Simulation summary

adsorbed Ta monomer on Rh(111) stretched biaxially by 3% by PBEsol -> minimum adatom–Rh distance in the ground-state adsorption geometry 2.33 Å, height h at the preferred adsorption site, above the top atom of the clean surface 1.61 Å, q_Bader at the most stable adsorption site 1.04 e, Hirshfeld spin moment (absolute value) of the adsorbed atom at its global-minimum adsorption site 0.00 μ_B, energy in the hcp hollow less that in the fcc hollow -0.254 eV